Simulation summary

hexagonal AlSnIr2Zr2 (P-6m2), using the Zr2Ir2GaAl cell parameters | DFT-LDA | electronic DOS in a window of about ±0.2 eV centered on the Fermi energy: 0.732 states/eV per atom
kesterite-type ZnCu2GeSe4 | WC (remark: doubtful: it includes the strain energy of another functional's geometry) | heat of formation: -0.26 eV/atom
AgSnSb (P3m1) | LAK | electronic DOS in a window of about ±0.2 eV centered on the Fermi energy: 0.353 states/eV per atom | average band velocity magnitude at EF: 7.734 10⁵ m/s
orthorhombic AgLuBaS3 (Cmcm) | r2SCAN meta-GGA | lattice parameter along the a axis: 4.080 Å | b: 13.69 Å | lattice constant c: 10.22 Å | volumetric mass density: 6.007 g/cm³ | average distance from each atom to its closest neighbor: 2.638 Å | shortest bond length from Ag to its first coordination sphere: 2.481 Å
monoclinic AlScY2O6 (C2/m) | DFT (PBEsol) | atomic volume: 11.2 A^3/atom
trigonal SnGeTe3 (P-31m), ε_biax = -3% in the (0001) plane | r²SCAN+rVV10 | lattice parameter along the a axis: 6.950 Å | lattice constant c: 7.385 Å | volumetric mass density: 6.173 g/cm³ | average distance from each atom to its closest neighbor: 2.637 Å | shortest bond length from Sn to its first coordination sphere: 3.051 Å | d_max from Sn to its first coordination shell: 3.051 Å
monoclinic FeCrNa6Si2C2O14 (Pm) | HSE06 hybrid DFT (remark: not the ground state) | largest local magnetic moment (spin contribution): 4.129 Bohr magnetons
tetragonal MnCu2GeS4 (I-42m) | SOGGA11 | atomic volume: 19.2 A^3/atom